First-principles data

amorphous InGaO_x (In/Ga = 1/2), O atom (bonded to 3 Ga; 2.92 Å from the defect) at an O vacancy (charge 0; the missing O was bonded to 3 Ga; nearest metals Ga at 1.6 Å, Ga at 1.7 Å, Ga at 2.3 Å, Ga at 2.9 Å and Ga at 3.1 Å)
functional: r²SCAN
remark: such values missed their lab check; a learned potential made the glass
¹⁷O quadrupole coupling C_Q (eQV_zz/h): 4.85 MHz
quadrupolar asymmetry: 0.37

amorphous GaZnO_x (Ga/Zn = 1/5), Ga atom (bonded to 4 O; 3.76 Å from the defect) at an O vacancy (charge +2; the missing O was bonded to 1 Ga and 3 Zn; nearest metals Zn at 2.2 Å, Zn at 2.4 Å, Zn at 2.8 Å, Ga at 2.9 Å and Ga at 3.1 Å)
functional: LAK on r2SCAN geometries
remark: such values missed their lab check; a learned potential made the glass; includes a lasting rearrangement of the glass
⁷¹Ga quadrupole coupling constant (C_Q): 18.6 MHz

surface reaction SiH₃CH₃_ad → SiH₂CH₃_ad + H_ad on Si-terminated TaSi₂(101̄2) in the presence of 7.9 coadsorbed Br per nm², in-plane cell area 1.53 nm²
functional: harmonic transition-state theory on rev-vdW-DF2
remark: this method missed its lab check on clean surfaces' barriers; the layer has a lower arrangement that the search missed; the surface itself rearranges; the layer rearranges into a higher form than its reference, and a lower one may exist; may include a further rebuilding of the surface; only an estimate, as no saddle converged
log10 of the probability of reaction per impinging gas molecule at 300 °C, provided the layer does not block it: -11.8

a free-standing (011) film of 8 cation layers cut from polar orthorhombic (Pca21) HfO2, polar axis c, with 3 × (O replaced by NH) on each face per 37 Å² cell
functional: HSE06 on r2SCAN+rVV10 geometries
remark: not checked against measurements; includes the effect of the field from its faces' net charge; the bare film is only metastable; it may have no barrier to the lower form; only metastable
reaction energy relative to the bare film per O replaced by NH, with NH₃ consumed and H₂O released (negative if favorable): 0.900 eV

CH3 adsorbed on Ir(100)
functional: detailed balance with unit sticking on RPBE//rev-vdW-DF2
remark: the same calculation in rev-vdW-DF2 missed its lab check on binding energies
common logarithm of the desorption rate coefficient k_des in s⁻¹ at 200 °C: -1.0
common logarithm of the desorption rate coefficient k_des in s⁻¹ at 300 °C: 2.0
common logarithm of the desorption rate coefficient k_des in s⁻¹ at 400 °C: 4.2

monoclinic gallia, F on the O site paired with a missing Ga atom, Ga site with 4 O neighbours at a mean 1.84 Å and O site with 3 Ga neighbours at a mean 1.91 Å, magnetic moment 1 μ_B at q = -1 and 0 μ_B at q = -2, metastable configuration at q = -1
functional: r²SCAN
remark: this method missed its lab check
ε(−/2−) − Ev: 0.78 eV
Ec − ε(−/2−): 2.24 eV

Cr adatom on single-layer 1T-ZrS₂
functional: HSE06//r2SCAN+rVV10
remark: the same calculation in r2SCAN+rVV10 missed its lab check on barriers; the program warned about an electronic state; may depend on the cell and k-mesh
minimum activation energy for surface diffusion by hopping: 0.445 eV

the reaction SiF3N(CH3)2* → N(CH3)2* + SiF3* on Si-terminated Mo5Si3(110)
functional: harmonic transition-state theory on rev-vdW-DF2
remark: this method missed its lab check on barriers; DFT didn't follow the whole path
log10 of the forward rate constant in s⁻¹ at 200 °C: 7.5
log10 of the forward rate constant in s⁻¹ at 300 °C: 8.1
log10 of the forward rate constant in s⁻¹ at 400 °C: 8.5
log₁₀(k_−1/s⁻¹), reverse step, per site with θ = 1 for each reacting adsorbate, T = 300 °C: -0.1
log10 of the reactive sticking coefficient at 300 °C: -4.7

SiO₂(101) (α-cristobalite, 4.9 single silanols/nm²), reaction O-Pd(acac)* + N2H4 → O-Pd(NHNH2)* + Hacac (co-reactant's ligand exchange; following O-H* + Pd(acac)2 → O-Pd(acac)* + Hacac; the grafted Pd is bonded to one O and one OH of the surface), in-plane supercell area of 1.63 nm²
functional: r2SCAN+rVV10
transition-state Hirshfeld charge of the reacting nitrogen atom: -0.19 e
transition-state Hirshfeld charge of the reacting hydrogen atom: 0.12 e
vacuum-referenced highest occupied level of the reacted slab once any volatile product has desorbed: -5.42 eV
lowest unoccupied eigenvalue of the final-state slab (E_vac = 0, any gas-phase product removed): -4.13 eV
Δμz per cell (z outward, surface after the step minus surface before, any gaseous product removed): -0.38 e Å

amorphous In-Ga-Zn oxide (In:Ga:Zn = 2:1:1), O atom (of those within 4 Å) whose 1s level changes most at interstitial H (charge -1)
functional: LAK on r2SCAN geometries
remark: such values missed their lab check; a learned potential made the glass; some sites aren't minima in HSE06; some sites include a lasting rearrangement of the glass; most sites probably have a lower form
site-averaged ¹⁷O quadrupolar coupling magnitude abs(C_Q) over 4 sites bonded to 1 In, 1 Ga and 1 Zn: 4.21 MHz

Ru(Me-amd)2(CO)2 adsorbed on Ru(10-15) precovered with 5.9 Al per nm², 1.69 nm² cell, Me-amd: N,N'-dimethylacetamidinate
functional: RPBE//rev-vdW-DF2
remark: the same calculation in rev-vdW-DF2 missed its lab check on clean surfaces
ΔE_ads (negative for stable adsorption): -1.04 eV

the aqueous cleavage of the Si-N bond of SiF3-NHSi(CH3)3 (a cluster model of SiCN) by water (helped by H3PO4), 3 further explicit waters, etchant at 1 mol/L, associative path
functional: ωB97M-V/C-PCM//B3LYP-D4
remark: this method missed its lab check; ωB97M-V's Si-N barriers are far below those from measured etch rates
Gibbs energy of activation at 25 °C taken as the largest increase from the reactants or any preceding minimum: 67.1 kJ/mol
decadic logarithm of the Eyring–Polanyi rate per bond in s⁻¹ at 25 °C with etchant at 1 mol dm⁻³: 1.0